Computed values

slab model of the monoclinic ZrO2 (110) surface (P21/c, free-standing, 4 cation layers), unpassivated by r²SCAN+rVV10 (remark: not checked against measurements) → surface stress along the cell's 5.29 Å edge (positive if tensile) -2.35 N/m, surface stress perpendicular to the cell's 5.29 Å edge (positive if tensile) 2.20 N/m, magnitude of the shear surface stress along the cell's 5.29 Å edge 0.18 N/m